DFT results

ωB97M-V/C-PCM//B3LYP-D4 with no outer waters gives [Cr(H₂O)₆]³⁺(aq) + H₃SiO₄⁻(aq) ⇌ [Cr(H₃SiO₄)(H₂O)₅]²⁺(aq) + H₂O (ligand, in any protonation state: silicate) (remark: the same calculation in ωB97M-V/SMD missed its lab check) a decadic logarithm of the complexation constant at 25 °C of 31.7.
PBE0-D3(BJ)/SMD//B3LYP-D4 with 12 explicit outer waters gives NH₃ binding to [Cr(H₂O)₆]³⁺ in water (giving [Cr(NH₃)(H₂O)₅]³⁺ + H₂O) (remark: the same calculation in ωB97M-V/SMD missed its lab check; the method's mean absolute error on like measurements is 2.2 log units) a decadic logarithm of the complexation constant at 25 °C of 6.4.
ωB97M-V/SMD//B3LYP-D4 with 12 explicit outer waters plus a DLPNO-CCSD(T) correction found without them predicts that the reaction of [Cd(H₂O)₇]²⁺ with C₂H₇NO in water to give [Cd(C₂H₇NO)(H₂O)₄]²⁺ and 3 H₂O (ligand, in any protonation state: ethanolamine) (remark: the same calculation in ωB97M-V/SMD missed its lab check; the method's mean absolute error on like measurements is 2.3 log units) has a decadic logarithm of the complexation constant at 25 °C of 6.0.
r2SCAN-D4/SMD//B3LYP-D4 with no outer waters predicts that the reaction [In(H₂O)₆]³⁺ + C₂H₈N₂ ⇌ [In(C₂H₈N₂)(H₂O)₄]³⁺ + 2 H₂O in aqueous solution (ligand, in any protonation state: ethylenediamine) (remark: the same calculation in ωB97M-V/SMD missed its lab check; the method's mean absolute error on like measurements is 8.8 log units) has a decadic logarithm of the complexation constant at 25 °C of 16.8.
PBE0-D3(BJ)/SMD//B3LYP-D4 with 12 explicit outer waters gives the aqueous complexation reaction [Ga(H₂O)₆]³⁺ + C₄H₄O₄²⁻ = [Ga(C₄H₄O₄)(H₂O)₅]⁺ + H₂O (ligand, in any protonation state: succinate) (remark: the same calculation in ωB97M-V/SMD missed its lab check; the method's mean absolute error on like measurements is 2.2 log units) a decadic logarithm of the complexation constant at 25 °C of 9.0.
PBE0-D3(BJ)/SMD//B3LYP-D4 with 12 explicit outer waters gives [Fe(H₂O)₆]³⁺(aq) + CHN₄⁻(aq) ⇌ [Fe(CH₂N₄)(OH)(H₂O)₄]²⁺(aq) + H₂O (ligand, in any protonation state: tetrazolate) (remark: the same calculation in ωB97M-V/SMD missed its lab check; the method's mean absolute error on like measurements is 2.2 log units) a decadic logarithm of the complexation constant at 25 °C of 2.3.
ωB97M-V/SMD//B3LYP-D4 with 12 explicit outer waters predicts that aqueous complex formation ([Ni(H₂O)₆]^2+ + C₆H₈N₃O₂^- = [Ni(C₆H₈N₃O₂)(H₂O)₃]^+ + 3 H₂O) (ligand, in any protonation state: L-histidinate) (remark: this method missed its lab check; the method's mean absolute error on like measurements is 1.8 log units) has a decadic logarithm of the complexation constant at 25 °C of 14.0 and a standard reaction free energy ΔG° at 25 °C of -79.6 kJ mol⁻¹.
ωB97M-V/SMD//B3LYP-D4 with 12 explicit outer waters gives the aqueous equilibrium [Pb(NH3)3(H2O)2]²⁺ + NH3 ⇌ [Pb(NH3)4(H2O)]²⁺ + H2O (remark: this method missed its lab check; the method's mean absolute error on like measurements is 1.8 log units) a decadic logarithm of the complexation constant at 25 °C of 1.2 and a standard reaction free energy ΔG° at 25 °C of -6.8 kJ mol⁻¹.
ωB97M-V/SMD//B3LYP-D4 with no outer waters gives the aqueous equilibrium [AgI2]⁻ + I⁻ ⇌ [AgI3]²⁻ (remark: this method missed its lab check; the method's mean absolute error on like measurements is 8.1 log units) a decadic logarithm of the complexation constant at 25 °C of 1.2 and a standard reaction free energy ΔG° at 25 °C of -6.9 kJ mol⁻¹.
r2SCAN-D4/SMD//B3LYP-D4 with 12 explicit outer waters gives [Sn(H₂O)₅]²⁺ + H₂PO₄⁻ = [Sn(H₂PO₄)(H₂O)₄]⁺ + H₂O (aqueous) (ligand, in any protonation state: phosphate) (remark: the same calculation in ωB97M-V/SMD missed its lab check; the method's mean absolute error on like measurements is 1.9 log units) a decadic logarithm of the complexation constant at 25 °C of -1.3.
ωB97M-V/C-PCM//B3LYP-D4 with no outer waters predicts that the aqueous equilibrium [Al(H2O)6]³⁺ + NCS⁻ ⇌ [Al(NCS)(H2O)5]²⁺ + H2O (ligand, in any protonation state: thiocyanate) (remark: the same calculation in ωB97M-V/SMD missed its lab check) has a decadic logarithm of the complexation constant at 25 °C of 9.8.
ωB97M-V/C-PCM//B3LYP-D4 with no outer waters gives the anation of aqueous [RuF(H₂O)₅]²⁺ by F⁻ yielding [RuF₂(H₂O)₄]⁺ + H₂O (remark: the same calculation in ωB97M-V/SMD missed its lab check) a decadic logarithm of the complexation constant at 25 °C of 23.2.
PBE0-D3(BJ)/SMD//B3LYP-D4 with no outer waters gives I⁻ binding to [Ga(H₂O)₆]³⁺ in water to give [GaI(H₂O)₅]²⁺ and H₂O (remark: the same calculation in ωB97M-V/SMD missed its lab check; the method's mean absolute error on like measurements is 8.8 log units) a decadic logarithm of the complexation constant at 25 °C of 5.8.
ωB97M-V/C-PCM//B3LYP-D4 with no outer waters predicts that the reaction of [Sn(NH₃)₃(H₂O)₂]²⁺ with NH₃ in water to give [Sn(NH₃)₄]²⁺ and 2 H₂O (remark: the same calculation in ωB97M-V/SMD missed its lab check) has a decadic logarithm of the complexation constant at 25 °C of 1.7.
r2SCAN-D4/SMD//B3LYP-D4 with 12 explicit outer waters gives the aqueous equilibrium [Zn(H2O)6]²⁺ + C10H12N2O8⁴⁻ ⇌ [Zn(C10H12N2O8)]²⁻ + 6 H2O (ligand, in any protonation state: ethylenediaminetetraacetate) (remark: the same calculation in ωB97M-V/SMD missed its lab check; the method's mean absolute error on like measurements is 1.9 log units) a decadic logarithm of the complexation constant at 25 °C of 31.8.
ωB97M-V/SMD//B3LYP-D4 with no outer waters predicts that [Pt(H₂O)₄]²⁺ + CH₂N₅⁻ = [Pt(CH₃N₅)(OH)(H₂O)₂]⁺ + H₂O (aqueous) (ligand, in any protonation state: 5-aminotetrazolate) (remark: this method missed its lab check; the method's mean absolute error on like measurements is 8.1 log units) has a decadic logarithm of the complexation constant at 25 °C of 21.4 and a standard reaction free energy ΔG° at 25 °C of -121.9 kJ mol⁻¹.